Simulation summary

At the r²SCAN on HSE06 geometries level, the Hf–Mg complex (Hf(Zr)–Mg(Zr)) in monoclinic zirconium oxide (charge -1, spin 1/2, about C1 symmetry, nucleus: O with 1 Hf at 2.05 Å and 2 Zr at 2.08 to 2.21 Å, 2.68 Å from the atom with the most spin) (remark: this charge is never the stable one; in a test radical the isotropic part was over 25% off the all-electron value) shows an isotropic ¹⁷O hyperfine constant A_iso of -15.5 MHz and a ¹⁷O anisotropic hfi parameter (A∥ − a)/2 of -12.1 MHz. According to r²SCAN, the C–Li complex (C(O)–Li(i)) in α-quartz silicon dioxide (net spin 1 μB at charge 0 and 0 μB at charge -1) (remark: such values missed their lab check) has a full width at half maximum of the emission band at 0 K for electron capture at charge 0 of 0.66 eV and a PL FWHM (0 K, hole capture, initial charge -1) of 0.65 eV. At the transition-state theory with Eckart tunneling on ωB97M-V//ωB97X-D3(BJ) level, the gas-phase ligand exchange Cu(dmap)2 + SiH2Cl2 → CuH(dmap) + SiHCl2OCH(CH2N(CH3)2)(CH3) (dmap: 1-dimethylamino-2-propoxide) (remark: not checked against measurements; overstated, as the saddle lies below the reactants) shows a log10 of the high-pressure-limit rate constant (cm³ molecule⁻¹ s⁻¹) at 100 °C of -12.1, a log10 of the high-pressure-limit rate constant (cm³ molecule⁻¹ s⁻¹) at 200 °C of -13.1, a log10 of the high-pressure-limit rate constant (cm³ molecule⁻¹ s⁻¹) at 300 °C of -13.7 and a log10 of the high-pressure-limit rate constant (cm³ molecule⁻¹ s⁻¹) at 400 °C of -14.1. According to RPBE, B at the Mo/β-Si3N4 coincidence phase boundary, (110) plane of Mo against (0001) plane of β-Si3N4 (one solute atom per 1.05 nm², matched at 15:2 surface cells, rotated by 19.5°, Si3N4 strained by 3.6% and 1.5%) (remark: the same calculation in r2SCAN missed its lab check; an idealized interface, with no sites tried inside the Si3N4; the fracture surfaces are metastable; the parted face has a broken bond, near which the guest sits; includes a transfer of charge that parted faces wouldn't have) has a ΔW_sep per solute atom (Rice-Wang), solute on the Si3N4 fracture surface, negative for embrittlement of -1.23 eV. At the DD-PBE0 on HSE06 geometries level, a S-for-O substitution (S(O)) in beta-gallia in No. 12 (charge +3, spin 1/2, on the O site with 3 Ga at a mean 1.91 Å, about C1 symmetry, nucleus: Ga with 5 O at 1.88 to 2.03 Å, 2.92 Å from the atom with the most spin) (remark: this charge is never the stable one; the isotropic part lacks core polarization) shows a Fermi contact term for ⁶⁹Ga of -19.9 MHz and an axial hyperfine coupling constant b of ⁶⁹Ga (with A∥ = a + 2b) of 1.08 MHz. At the r²SCAN level, O_N at a c-type screw threading dislocation in hexagonal aluminum nitride in No. 186 (Burgers vector [0001], line along [0001], lowest core structure found, one defect per 10.0 Å of line) (remark: not checked against measurements) shows a +1/0 charge-state transition energy at the dislocation core, referenced to the bulk valence band edge of 2.76 eV, a 0/-1 charge-state transition energy at the dislocation core, referenced to the bulk valence band edge of 2.88 eV and a +1/-1 charge-state transition energy in the bulk crystal, away from the dislocation, referenced to the bulk valence band edge of 4.61 eV. According to GGA-PBEsol, Pca2₁ HfO2 with Si on 3.12% and Ce on 3.12% of the cation sites (stress-free, one quasi-random Hf30SiCeO64 cell) (remark: not checked against measurements) has an average high-frequency dielectric constant ε_∞ of 5.19. At the HSE06 on r²SCAN+rVV10 geometries level, a 6-layer stack of BN in Ab Bc Ca Ab Ca Ab stacking (sites lettered from the bottom, anions in capitals) (remark: not checked against measurements) shows an avg. ESP at layer 2 atoms minus avg. ESP at layer 1 atoms (bottom-up numbering) of 134.7 mV, an avg. ESP at layer 3 atoms minus avg. ESP at layer 2 atoms (bottom-up numbering) of 119.5 mV, an avg. ESP at layer 4 atoms minus avg. ESP at layer 3 atoms (bottom-up numbering) of 114.2 mV, an avg. ESP at layer 5 atoms minus avg. ESP at layer 4 atoms (bottom-up numbering) of -112.0 mV and an avg. ESP at layer 6 atoms minus avg. ESP at layer 5 atoms (bottom-up numbering) of 86.8 mV. According to HSE06 ΔSCF on r²SCAN geometries, Zr on Ga's site in zinc-blende GaP in F-43m (charge +1, atom: P with 4 Ga at 2.36 to 2.37 Å, 4.5 Å from the defect) (remark: such values missed their lab check, which had only other elements; one k-point can split like atoms by about 0.3 eV) has a P 2p core-level shift (CLS) referenced to the ideal bulk crystal of 0.29 eV. At the r²SCAN level, an O atom (bonded to 3 In and 1 Zn; 3.84 Å from the defect) at an O vacancy (charge +2; the missing O was bonded to 2 In and 1 Zn; nearest metals Zn at 2.2 Å, In at 2.3 Å, In at 2.9 Å, Ga at 3.0 Å and In at 3.6 Å) in amorphous 10:1:1 indium-gallium-zinc oxide (remark: not checked against measurements; a learned potential made the glass; without the cell's charged background, about 0.2 eV higher per unit of positive charge; with the core hole its sign may differ) shows an initial-state contribution to the O 1s binding energy shift from the average over O atoms in the defect-free film of 0.13 eV and an initial-state O 1s core-level shift (CLS) from the same atom's binding energy in the pristine structure of -0.18 eV. According to optB88-vdW//rev-vdW-DF2, the reaction IrO(CH2CHCHCH2)* → Ir(CH2CHCHCH2)* + O* on Ir(100) (remark: this method puts whole depositions too far uphill) has a reaction energy E_rxn, non-interacting separate adsorbates of -0.19 eV. According to LAK ΔSCF on r²SCAN geometries, an O atom (neighbours Ga at 1.81 Å (which has 4 O), Ga at 1.85 Å (4 O), In at 2.31 Å (3 O); 3.57 Å from the defect) at an O vacancy holding one H (charge -1; as H on metal; the missing O was bonded to 1 In, 1 Ga and 1 Zn; nearest metals In at 1.6 Å, Zn at 1.9 Å, Ga at 2.1 Å, Ga at 3.1 Å and Ga at 3.3 Å) in amorphous In-Ga-Zn oxide (In:Ga:Zn = 1:2:1) (remark: not checked against measurements; a learned potential made the glass; it may ionize in a larger cell; metals trap two of the electrons, and in HSE06 such forms are almost never as stable as charge +1; includes a lasting rearrangement of the glass; without the cell's charged background, about 0.2 eV higher per unit of positive charge) has an O 1s BE shift vs. mean O BE of the defect-free film of -0.34 eV. According to PBEsol on r²SCAN+rVV10 geometries, a shorted MIM capacitor with a wurtzite Al0.67Sc0.33N(0001) dielectric and Mo(110) electrodes (8 cation planes thick, ordered alloy with zigzag chains of the rarer cation, at +1% biaxial strain, bcc Mo strained to fit the film, abrupt single-domain model) (remark: not checked against measurements) has an out-of-plane electric field in the film (negative when opposite to the polarization) of 1.7 MV/cm. According to r²SCAN+rVV10, the band of the rock of CH2 bonded to C and N (mixed with the rock of CH3 bonded to C; 6 modes per cell) at the reacting site after the step Si-H* + Hf(NEt2)4 → Si-Hf(NEt2)3* + HNEt2 on H-terminated Si(100)-(2×1) (one H per dimer atom) (1.2 nm² cell) (remark: the product may have lower forms) has an intensity-weighted band center in the harmonic approximation of 790 1/cm and a harmonic wavenumber after deuteration (H → D) of 589 1/cm. At the LAK with a full core hole on r²SCAN geometries level, an O atom (neighbours Ga at 1.87 Å (which has 4 O), Zn at 1.96 Å (4 O), Zn at 1.99 Å (4 O), Ga at 2.21 Å (5 O)) in a-GaZnO (Ga:Zn = 1:5) (defect-free, quenched sample 6, 1 eV broadening, energy scale calibrated to ZnO's measured peak) (remark: not checked against measurements; a learned potential made the glass) shows an O K-edge XAS peak cross-section (1st of 3 peaks) of 1.08 Mb, a maximum cross-section σ_max of O K-edge absorption peak 2 of 3 of 0.60 Mb and a maximum cross-section of the 3rd of 3 peaks in the O K-edge absorption spectrum of 0.38 Mb. According to r²SCAN, an O atom (bonded to 3 In at 2.06 to 2.13 Å) in a-InGaZnO4 (cooling rate 3 K/ps) (defect-free, quenched sample 6) (remark: such values missed their lab check; a learned potential made the glass) has a ¹⁷O quadrupole coupling constant (C_Q) of 4.56 MHz and an electric field gradient asymmetry parameter of 0.51. At the HSE level, near-interfacial V_O in an amorphous HfO2/SiO2 bilayer, both layers amorphous (1.3 Å into the amorphous HfO2 from interface 2, total charge 0, reaction: the O vacancy + H2 → 2 H on its cations) (remark: one path at one site in one model; not checked against measurements) shows a ΔE‡ (forward) of 0.17 eV, a backward barrier of 2.36 eV and a ΔE = E_final − E_initial of -2.19 eV. According to LDA, erbium-doped ZrO2 in the polar Pca2_1 phase, Er on 6.25% of cation sites with compensating V_O on 1.56% of O sites ((001) film at 0% biaxial strain, one quasi-random Zr30Er2O63 cell, uniform polarization reversal with the polar and spacer layers swapping roles) (remark: the same calculation in r2SCAN+rVV10 missed its lab check; real films switch at far lower fields) has an intrinsic switching field from the maximum slope of the energy path, forward of 7.0 MV/cm and a backward-switching intrinsic E_c, from the steepest gradient of the energy–polarization path of 5.2 MV/cm. According to rev-vdW-DF2, the clean InP(110) surface with an adsorbed Mg_5 cluster (unreacted with the surface) (remark: the same calculation in r2SCAN+rVV10 missed its lab check; a larger cell may hold a lower, longer shape; the flat form isn't level) has an energy change on going from the flat-lying to the heaped or upright form of 0.70 eV. According to ωB97M-V/SMD//B3LYP-D4, the aqueous oxidation of the Si-H bond of Si(SiH3)(PH2)(OH)-H (a cluster model of silicon with phosphorus) by peracetic acid (3 further explicit waters, etchant at 1 mol/L, multistep oxidation) (remark: this method missed its lab check) has an electronic energy of TS1 (Si–O bond formation and H transfer) relative to the separated reactants of 16.1 kJ/mol. According to r²SCAN, a C-for-O substitution (C(O)) in rutile stannic oxide in No. 136 (net spin 0 μB at charge +4 and 1 μB at charge +3, in a metastable form at charge +3) (remark: it has rearranged away from the named sites; one charge is never the lowest (negative U); the same atoms are lower as another defect; such energies were too low in their lab check) has a vertical photoionization energy for electron emission from charge state +3 of 1.11 eV and a vertical emission energy for recombination of a valence band hole with the defect in charge state +3 of 0.67 eV. According to ωB97M-V/SMD//B3LYP-D4, H2SO4-mediated Ga–N bond scission in the GaN model cluster Ga(OH)2(H2O)-NHGa(OH)2(H2O) in water (3 further explicit waters, etchant at 1 mol/L, its parts already together, a path on which the metal first binds the new group) (remark: this method missed its lab check; the metal has fewer neighbors than in many solids, so may react far more easily than its film; the metal may hold too few waters; ωB97M-V's barriers on metals are below measured ones; forms with a further bridge, which can be much lower, were left out) has a gas-phase electronic term ΔE‡_gas of the Gibbs energy of activation at 25 °C of 29.8 kJ/mol, an implicit-solvent correction to the activation free energy at 25 °C of 66.2 kJ/mol, a ZPE part of the Gibbs barrier (25 °C) of -11.4 kJ/mol, a thermal enthalpy contribution to ΔG‡ at 25 °C of 2.5 kJ/mol and a -TΔS term in the Gibbs free energy barrier at 25 °C of -6.8 kJ/mol. At the r²SCAN level, the Na–Li complex (Na(Zn)–Li(i)) in zinc(II) oxide (charge 0, atom: O with 1 Li at 1.87 Å, 3 Zn at 1.97 to 1.99 Å and 1 Na at 2.25 Å, 1.9 Å from the defect) shows a ground-state q_Bader(O) of -1.34 e and a Bader charge difference Δq of O (defective minus pristine crystal) of -0.07 e. At the harmonic transition-state theory on optB88-vdW//rev-vdW-DF2 level, the Si3H8* → SiH3SiHSiH3* + H* elementary reaction on Si-terminated PtSi ((011) facet, axes b < a < c) with an Si precoverage of 15.8 per nm² (1.58 nm² cell) (remark: the same calculation in rev-vdW-DF2 missed its lab check on clean surfaces' barriers; the surface itself rearranges; the search may have missed a lower arrangement of the layer) shows a decadic logarithm of the forward rate coefficient in s⁻¹ at 200 °C of 5.8, a decadic logarithm of the forward rate coefficient in s⁻¹ at 300 °C of 6.8, a decadic logarithm of the forward rate coefficient in s⁻¹ at 400 °C of 7.5 and a log10 of the reactive sticking coefficient at 300 °C of -4.1. According to LC-ωPBE-D3(BJ)/SMD//B3LYP-D4, the oxidation of the Ge–Si bond in SiGe (modeled by the cluster GeH(SiH3)2-SiH3) by H2O2 combined with HCl in aqueous solution (3 further explicit waters, etchant at 1 mol/L, its parts already together, one-step oxidation) (remark: this method missed its lab check; ωB97M-V's barriers for Ge and SiGe are far above those from measured etch rates) has a Gibbs free energy of activation ΔG‡ at 25 °C for the greatest climb from the reactants or any previously reached minimum of 159.2 kJ/mol and a lg(k/s⁻¹) per bond from Eyring theory at 25 °C and c(preassociated etchant) = 1 mol/L of -15.1. According to RPBE-D3(0) on r²SCAN+rVV10 geometries, one P atom on free-standing monolayer h-BN with a four-atom hole (one N and its three neighbours) whose 6 rim atoms are replaced by O (remark: r2SCAN+rVV10 missed the one such barrier measured; partly strain, at r2SCAN+rVV10's lattice constant) has a transition-state energy for permeation relative to the free atom of 2.02 eV and an energy relative to an adatom on the pristine sheet, at the transition state for passing through of 2.15 eV. According to transition-state theory on r²SCAN+rVV10, a single Sb adatom on bare NiSi(010), in the setting Pnma, whose b is the shortest axis (remark: this method missed its lab check on barriers; probably depends on the cell's size; the thin slab distorts; the surface is metastable, as it has a lower form) has a k_hop per path along the easiest direction (T = 25 °C) of 2800 s⁻¹, a k_hop per path along the easiest direction (T = 100 °C) of 180000 s⁻¹, a k_hop per path along the easiest direction (T = 250 °C) of 2e+07 s⁻¹ and a k_hop per path along the easiest direction (T = 400 °C) of 2.7e+08 s⁻¹. According to r²SCAN, an O atom (bonded to 4 In; 3.09 Å from the defect) at an O vacancy with one H 3.8 Å away (charge -1; as H on metal; the missing O was bonded to 3 In; the metals nearest to the vacant site are In at 1.8 Å, In at 1.9 Å, In at 2.2 Å, In at 3.5 Å and In at 3.5 Å) in amorphous In2O3 (remark: such values missed their lab check; a learned potential made the glass; it may ionize in a larger cell; metals trap two of the electrons, and in HSE06 such forms are almost never as stable as charge +1) has a ¹⁷O quadrupole coupling constant (C_Q) of -2.13 MHz and an electric field gradient asymmetry parameter of 0.32. According to r²SCAN molecular dynamics, the recoil ejection of N from the surface of bare θ-TaN(0001), ending in Ta (kick along the outward normal to the N atom, which has 6 N-Ta bonds to the surface and lies 1.47 Å below the highest atom, 0.89 nm² cell at 0 K, one trajectory after a recoil of 11.13 eV) has an instantaneous E_k of N in the surface-normal direction at 38.28 fs of 3.30 eV, an instantaneous E_k of N in the surface-normal direction at 45.78 fs of 1.91 eV, an instantaneous E_k of N in the surface-normal direction at 57.66 fs of 1.12 eV, an instantaneous E_k of N in the surface-normal direction at 72.64 fs of 0.77 eV and an instantaneous E_k of N in the surface-normal direction at 86.63 fs of 0.64 eV. At the G0W0@ωB97X-D3(BJ)//ωB97X-D3(BJ) level, gaseous W(CO)(NH3) (name: ammine(carbonyl)tungsten) (remark: not checked against measurements) shows a binding energy of the occupied level numbered 1 from the HOMO, degenerate sets counted once of 5.3 eV, a binding energy of the occupied level numbered 2 from the HOMO, degenerate sets counted once of 6.7 eV, a binding energy of the occupied level numbered 3 from the HOMO, degenerate sets counted once of 7.2 eV, a binding energy of the occupied level numbered 4 from the HOMO, degenerate sets counted once of 7.5 eV, a binding energy of the occupied level numbered 5 from the HOMO, degenerate sets counted once of 13.4 eV and a binding energy of the occupied level numbered 6 from the HOMO, degenerate sets counted once of 13.6 eV. According to ωB97M-V//ωB97X-D3(BJ), the gas-phase dissociation LaH(tBu)2⁻ (rearranged) → La(tBu)2⁻ (rearranged) + H (remark: not checked against measurements) has a dissociation energy D_0 of 2.84 eV. At the RPBE ΔSCF on r²SCAN+rVV10 geometries level, a surface Mo atom (bonded to O and 10 Mo, and to C of the adsorbate; 1.1 Å below the adsorbate-free surface's top heavy atom) beside reacted Hf(MeCp)2Me(OMe) (split into C13H17HfO (on Mo and O) and CH3 (on Mo)) on Mo(110)-(2×1) with 0.5 ML of O in threefold hollow sites (coverage 0.55 per nm²) (remark: its lab check passed, but had no case like this; other products may be lower) shows a Mo 3d5/2 binding energy (referenced to the Fermi level, calibrated to one measured line) of 228.09 eV and a Mo 3d5/2 chemical shift referenced to the substrate's own Mo 3d5/2 line of 0.19 eV.